Within r²SCAN with HSE06 band edges, a Cu_{La} center in Cu1 La3 O2 S3 (Pnma) (on the 4c site with fractional coordinates (0.37, 0.25, 0.1)) (remark: further charges may be stable) is found to have a (-1/-2) CTL above the VBM of 0.23 eV and a (-1/-2) CTL below the CBM of 1.60 eV.
The (0001) surface of Lu6FeSb2 (P-62m) (ending in Lu3Sb2 over Lu3Fe) was studied in r2SCAN meta-GGA, where its WF equals 3.33 eV.